r2SCAN+rVV10 gives Sr4P2O [P21/m, monoclinic] an average QTAIM charge of Sr of 1.41 e, an average QTAIM charge of P of -2.07 e and an average QTAIM charge of O of -1.49 e.